DFT results

Calculations on Sr_Rb (site 1 of 2) in RbCl (rubidium chloride) in #160 (1/14 substitution) with r2SCAN (remark: doubtful) yield a substitution energy E_sub of 0.93 eV.

With vdW-DF, we obtain for the NiIrY2 (010) surface in #11 (t_film = 6.1 Å) (remark: doubtful: it includes the strain energy of another functional's geometry) a specific surface energy of 1.57 J/m².

With PBEsol, we obtain for Sb_Se in ordered Cd0.125Zn0.875S0.875Se0.125 in #156 (1/4 substitution) a substitution energy E_sub of 2.09 eV.

Calculations on S_O (site 3 of 4) in ZnBa2O3 in #15 (1/12 substitution) with r2SCAN yield a computed largest energy gap near the Fermi level of 3.370 eV and a computed HOMO-LUMO energy gap ΔEHL of 3.370 eV.

With PBEsol, we obtain for Sr3Na3AsSb2 in #189 a ΔHf of -0.84 eV/atom.

With r2SCAN, we obtain for H_i^{0} in ordered Si0.5Sn0.375Ge0.125 in #215 (simulation box of 32 atoms) a max. displacement of host atoms of 0.480 angstrom.

With r2SCAN, we obtain for Cu4PbBaO4 in #119 (remark: doubtful: the cell and its end members may not have kept one structure) an excess enthalpy over a mechanical mixture of I41/amd BaCu2O2 and I41/amd PbCu2O2 of -5.328 meV atom⁻¹.

Calculations on the Bi3In2Ca2 (110) surface in #12 (t_film = 8.7 Å) with r2SCAN yield a computed Eg of 0.00 eV.

With r2SCAN, we obtain for a two-dimensional crystal of Y2OBr2 in #12 (layer number N = 1) a conduction band minimum below the vacuum level of 4.17 eV.

With revTPSS, we obtain for PbLi2GeSe4 in #121 a hole effective mass mh* harmonically averaged over directions of 0.555 mₑ.

Calculations on a two-dimensional crystal of Bi2Sb4S3Te6 in #8 (2-layer-thick film) with rVV10 yield a computed smallest direct gap of 0.420 eV.

Calculations on Ba2IrO4 in I4/mmm with r²SCAN+rVV10 (remark: doubtful: it includes the strain energy of another functional's geometry) yield a ΔHf of -2.22 eV/atom.

With PBEsol+DMFT, we obtain for In_Al in AlCr3 in #223 (doped with 25% indium) a largest paramagnetic-state d-shell local moment at long times of 0.235 Bohr magnetons and a largest instantaneous d-shell moment m_inst of 2.018 Bohr magnetons.

With r2SCAN, we obtain for the Ni4Pd3Co2 (001) surface in #12 (t_film = 11.0 Å) an average nearest-neighbor distance of 2.465 angstrom, a height difference between the highest and lowest nuclei in the film of 9.512 angstrom and a minimum interatomic distance of 2.377 angstrom.

With HSE06, we obtain for Cu_i^{0} in monoclinic barium carbonate in #11 (simulation box of 40 atoms) a computed largest energy gap near the Fermi level of 2.594 eV, a computed HOMO-LUMO energy gap ΔEHL of 1.505 eV, a net μ_spin per cell of 1 Bohr magnetons and a highest spin magnetic moment among all atomic sites of 0.308 Bohr magnetons.

With r2SCAN, we obtain for a vanadium substitutional on niobium in Li3NbO4 (lithium orthoniobate) in #217 (1/4 substitution) a substitution energy E_sub of 1.32 eV.

With WC, we obtain for the RuMo2Ti2 (110) surface in #139 (t_film = 8.7 Å) (remark: doubtful: it includes the strain energy of another functional's geometry) a specific surface energy of 2.74 J/m².

Calculations on the OsBa2H6 (111) surface in #225 (t_film = 9.2 Å) with r2SCAN yield a specific surface energy of 0.44 J/m².

Calculations on C_B in Pd6Ba2BAs in #166 (1/4 substitution) with PBEsol yield a N(E) within ~0.4 eV of EF of 0.496 states/eV per atom.

With revTPSS, we obtain for the (11-20) face of PbS (lead sulfide) in #194 (t_film = 12.2 Å) (remark: doubtful: it includes the strain energy of another functional's geometry) a specific surface energy of 0.36 J/m².

Calculations on AlZn2MgCa in #119 with PBEsol yield a N(E) within ~0.4 eV of EF of 0.490 states/eV per atom.

With LDA, we obtain for ordered Si1.5Ge0.5C in #31 a N(E) within ~0.4 eV of EF of 0.116 states/eV per atom.

Calculations on the Al2VTi3N2 (11-20) surface in #156 (t_film = 7.3 Å) with MS1 yield a work function of 3.30 eV.

Calculations on Co_i^{0} in CoHfSi in #62 (simulation box of 24 atoms) with LDA yield a N(E) within ~0.4 eV of EF of 0.624 states/eV per atom.

With vdW-DF3-opt2, we obtain for the Cs3ClBr2 (10-10) surface in #164 (t_film = 4.3 Å) a valence band maximum below the vacuum level of 5.10 eV.

With PBEsol, we obtain for Vac_La^{0} in CoLa2CaO6 in #148 (simulation box of 30 atoms) a N(E) within ~0.4 eV of EF of 0.443 states/eV per atom, a spin polarisation of the electronic states near the Fermi level of -90.28 %, a net μ_spin per cell of 6 Bohr magnetons and a highest spin magnetic moment among all atomic sites of 1.331 Bohr magnetons.

Calculations on LaIrCoP2 in I-4m2 with HSE06 yield a bulk modulus B0 of 140 GPa.

Calculations on ZrPdSi in Pnma with HSE06 yield a computed HOMO-LUMO energy gap ΔEHL of 0.000 eV.

With PBEsol, we obtain for the PtSe (101) surface in #84 (t_film = 9.6 Å) a conduction band minimum below the vacuum level of 5.07 eV.

Calculations on Pb_Mn in L21 AlCo2Mn (doped with 25% lead) with HISS yield a N(E) within ~0.4 eV of EF of 0.337 states/eV per atom, a spin polarisation of the electronic states near the Fermi level of -42.43 %, a net μ_spin per cell of 26.92 Bohr magnetons and a highest spin magnetic moment among all atomic sites of 4.244 Bohr magnetons.

Calculations on Br substituting for O in Sc9In3O2 in P-3m1 (1 in 4) with HSE06 yield a N(E) within ~0.4 eV of EF of 0.738 states/eV per atom.

Calculations on the Al3PAs2 (100) surface in #5 (t_film = 5.9 Å) with LDA yield a computed smallest direct gap of 0.364 eV.